First-principles data

Compound & System & Method & Remark & Result \\
\hline
α-cristobalite SiO2(101) with 4.9 F per nm² & reaction Si* + F* + CH3COOH(g) → Si(CH3COO)* + HF(g) at a top Si atom (originally bonded to 3 O and 1 F), 1.63 nm² cell & rev-vdW-DF2//r²SCAN+rVV10 & not checked against measurements & energy of reaction for ligand uptake 0.46 eV \\
adsorbate-free Ru(0001) & F atom (bonded to Mo) of intact adsorbed MoF6, θ = 0.99 nm⁻² & r²SCAN ΔSCF on r²SCAN+rVV10 geometries & not checked against measurements; at best metastable, as a reacted form is lower & F 1s binding energy shift relative to F bonded to Mo in gas-phase MoF$_{6}$ (work function of the adsorbate-free surface added) -5.31 eV; initial-state contribution to the F 1s core-level shift relative to F bonded to Mo in gas-phase MoF$_{6}$, with the work function of the adsorbate-free surface added -2.65 eV; final-state term of ΔBE(F 1s) vs. F bonded to Mo in gas-phase MoF$_{6}$, after adding the work function Φ of the adsorbate-free surface -2.66 eV \\
low-density a-InGaZnO$_{4}$ model with ρ = 5.24 g·cm⁻³ & In atom (bonded to 5 O; 3.50 Å from the defect) at interstitial H (charge +1; as a hydroxyl; nearest metals Zn at 2.4 Å, In at 2.6 Å, Zn at 2.6 Å, Zn at 2.8 Å and In at 2.9 Å) & r2SCAN & not checked against measurements; a learned potential made the glass; without the cell's charged background, about 0.2 eV higher per unit of positive charge; with the core hole its sign may differ & initial-state ΔBE(In 1s) vs. the In mean in the defect-free film 0.13 eV; defect-induced initial-state shift in the In 1s binding energy of the same atom 0.11 eV \\
gas-phase reaction WO2 → WO + O & - & CCSD(T)//PBE0-D3(BJ) & not checked against measurements; spin-orbit coupling is treated only roughly; a ground state's spin is unsure & Δ$_{r}$H(298 K) 659.2 kJ/mol \\
bare Si(111), with adatoms and rest atoms (2×2) & Cl atom (in Cl3Hf; bonded to Hf; one of 3 alike) of reacted HfCl4 (split into Cl3Hf (on Si) and Cl (on Si)), θ = 0.65 nm⁻² & r²SCAN ΔSCF on r²SCAN+rVV10 geometries & not checked against measurements; the real surface's full reconstruction is left out; other products may be lower & chemical shift ΔE$_{b}$ of the chlorine 2p3/2 binding energy relative to chlorine bonded to hafnium in HfCl$_{4}$ vapour -2.76 eV; initial-state contribution to the Cl 2p3/2 core-level shift relative to Cl bonded to Hf in gas-phase HfCl$_{4}$ -0.82 eV; final-state contribution to the Cl 2p3/2 core-level shift relative to Cl bonded to Hf in gas-phase HfCl$_{4}$ -1.94 eV \\
amorphous Ga-Zn-O with Ga:Zn = 2:1 & O atom (bonded to 2 Ga and 1 Zn; 2.79 Å from the defect) at an O vacancy holding two H (charge 0; as two H on metals; the missing O was bonded to 3 Ga; nearest metals Ga at 1.6 Å, Ga at 2.2 Å, Ga at 3.1 Å, Zn at 3.2 Å and Ga at 3.3 Å) & LAK on r²SCAN geometries & such values missed their lab check; a learned potential made the glass & ¹⁷O quadrupole coupling constant (C_Q) 4.54 MHz \\
surface reaction Al(N(CH$_{3}$)$_{2}$)Cl$_{2}$(ads) → Al(N(CH$_{3}$)$_{2}$)Cl(ads) + Cl(ads) on NiAl(110) with Al/Ni termination & - & RPBE//rev-vdW-DF2 & - & activation energy from the adsorbed reactant 0.41 eV; E$_{TS}$ relative to the gas-phase reactant -0.50 eV \\
a single Ru adatom on Mo(211) & - & r²SCAN+rVV10 & the program warned about an electronic state; the slab's magnetism may be an artefact & energy change upon incorporation by exchange with a surface atom 0.432 eV \\
supported Rh_6 cluster on surface-fluorinated α-Al$_{2}$O$_{3}$(0001) carrying 15.3 bridge-bonded F atoms/nm² & minimum-energy configuration found, non-reacted with the surface & PBEsol & the same calculation in r2SCAN+rVV10 missed its lab check; the program warned about an electronic state; its magnetic state differs between methods & adatom detachment energy (one atom, final state an isolated adatom) 4.49 eV \\
an adlayer of MoCp on Mo/Si-terminated tetragonal MoSi2(110) & 1.61 nm² cell & optB88-vdW//rev-vdW-DF2 & not checked against measurements & ΔE$_{f}$ per adsorbate at 0.6 nm^-2 vs. Mo(s), CH$_{4}$(g), H$_{2}$(g), mean 4.94 eV; ΔE$_{f}$ per adsorbate at 1.9 nm^-2 vs. Mo(s), CH$_{4}$(g), H$_{2}$(g), mean 4.62 eV; ΔE$_{f}$ per adsorbate at 2.5 nm^-2 vs. Mo(s), CH$_{4}$(g), H$_{2}$(g), mean 4.75 eV; ΔE$_{f}$ per adsorbate at 3.7 nm^-2 vs. Mo(s), CH$_{4}$(g), H$_{2}$(g), mean 4.91 eV; ΔE$_{f}$ per adsorbate at 4.3 nm^-2 vs. Mo(s), CH$_{4}$(g), H$_{2}$(g), mean 5.01 eV \\
HfO$_{2}$(-111) (monoclinic, hydroxylated, 2.3 terminal OH nm⁻² + 2.3 bridging OH nm⁻²) & O atom (in CH3O3S; bonded to S) of reacted MeSO3H (split into CH3O3S (on Hf) and H (on O)), θ = 0.76 nm⁻² & PBEsol ΔSCF on r²SCAN+rVV10 geometries & not checked against measurements; other products may be lower & O 1s binding energy shift relative to O bonded to S in gas-phase methanesulfonic acid -1.63 eV \\
hydroxylated m-ZrO$_{2}$(-111) with 4.5 bridging OH/nm² & inhibitor layer of ethanol (bound by EtOH + OH* → C2H5O* + H2O), supercell area of 1.33 nm² & ωB97M-V//r²SCAN+rVV10 & r2SCAN+rVV10 missed its lab check on layers' densities and losses & areal density at saturation (limit: no sites left, or further molecules bound more than 0.8 eV less strongly than the first) 4.5 molecules per nm² \\